N12 gives Ti3Sn (P4/mmm) a formation energy of -0.4 eV atom⁻¹.

LDA (VWN) predicts that Pb<sub>2</sub>AlLiO<sub>6</sub> (R3) has a computed electronic band gap of 1.0 eV.

HISS predicts that Hf3V2In (Cmmm) has a cell volume per atom of 20 A^3/atom.

r²SCAN gives Mg4ZnCdO6 (C2/m) a cell volume per atom of 10 A^3/atom.

LDA+SOC predicts that CeNaS<sub>2</sub> (R-3m) (in the NaCeSe<sub>2</sub> lattice) has a net magnetization of 0.2 μB per atom.

HSE gives BeMgGe<sub>2</sub>P<sub>4</sub> (I-4) (under biaxial strain of -3.6% in the (001) plane) a computed smallest valence-to-conduction band gap at the same k-point of 2.070 eV, an energy relative to the unstrained structure of 22.24 meV/atom and a half-trace of the in-plane stress tensor (compression negative) of -5.279 GPa.

GGA-PBEsol gives Ir<sub>3</sub>Ru (Pmmm) (remark: without LO-TO splitting) a maximum zone-center phonon frequency (no LO-TO splitting) of 215 cm⁻¹.

GGA-PBEsol predicts that Cd2BiSbO6 (R-3) (on the lattice of Zn2BiSbO6) has a lowest zone-centre optic mode frequency (negative when imaginary) of 83.58 cm⁻¹, an average high-frequency dielectric constant of 5.309, an orientationally averaged refractive index in the long-wavelength limit of 2.304 and a birefringence (n<sub>e</sub> − n<sub>o</sub>) of 0.116.

GGA-PBEsol gives Ba<sub>2</sub>RbO<sub>6</sub>At (R-3) a Debye temperature from elastic constants of 197.1 K.

PET-OMat-S (machine-learned potential) gives W2Nb (Cmmm) a formation energy of 0.0 eV atom⁻¹.

DD-r2SCANH predicts that SnZnLiNaSe<sub>4</sub> (Pc) (in the NaLiZnGeSe<sub>4</sub> lattice) has a computed smallest valence-to-conduction band gap at the same k-point of 3.128 eV.

GGA-PBEsol gives Cr<sub>4</sub>TaTi (F-43m) (under biaxial strain of -1% in the (110) plane) a cell volume per atom of 13 A^3/atom.